DFT results

SnSi₅N₈ (Pm), [010]–[001] shear strain: +2.25% / GW (G₀W₀@r2SCAN) / calculated band gap 5.1 eV
sodium hydroselenide (P4/nmm), lattice fixed to that of NaHS / HSE06+D3 (remark: doubtful: two programs disagree under rev-vdW-DF2) / calculated band gap 3.4 eV
trimanganese silicide (P6₃/mmc), UUD spin structure / DFT-HSE06 / calculated band gap 0.0 eV [lab value: Mn3Si (Fm-3m): band gap 0 eV (metallic, no gap)]
VZnCd₂In₃ (C2/m) / DFT-HSE06 / calculated band gap 0.0 eV